Simulation summary

Within r²SCAN molecular dynamics, one impact of a neutral 50 eV Kr atom on fluorinated m-HfO$_{2}$(-111) (18.3 F/nm²) (normal incidence, impact parameters 1.14 Å to F (1.0 Å above the surface) and 1.30 Å to Hf (0.5 Å below), slab at 0 K, depth measured from the topmost host atom, positive inward) (remark: one trajectory, not a mean) is found to have a distance from the projectile to its nearest atom (at 1.2 fs) of 3.34 Å, a distance from the projectile to its nearest atom (at 7.3 fs) of 2.74 Å, a distance from the projectile to its nearest atom (at 13.4 fs) of 2.19 Å, a distance from the projectile to its nearest atom (at 19.6 fs) of 1.80 Å, a distance from the projectile to its nearest atom (at 26.4 fs) of 1.89 Å and a distance from the projectile to its nearest atom (at 34.1 fs) of 1.97 Å.
MoCl$_{5}$ adsorbed on an α-cristobalite SiO$_{2}$(101) slab carrying 4.9 Si-CH$_{3}$ per nm² (coverage 0.61 per nm², reacted: split into MoCH3Cl4 (with CH3 from the surface, unbound) and Cl (on Si), 1 Mo-Cl bond opened) was studied in r²SCAN+rVV10 (remark: not checked against measurements; other products may be lower), where its reactive adsorption energy from the gas (negative if exothermic) equals -0.43 eV.